First-principles data

Bi2Si3O9 in P63/m; HSE06; calculated energy band gap 5.0 eV